Computed values

crystal & system & method & remark & (101) surface area fraction [%] \\
\hline
the Wulff shape of non-polar orthorhombic (Pbcn) Hf0.5Zr0.5O2 & with water at a chemical potential of -1.5 eV from a free molecule's energy at 0 K, built from the faces (001), (010), (011), (100), (101), (110), (111) & r2SCAN+rVV10 & not checked against measurements & 2 \\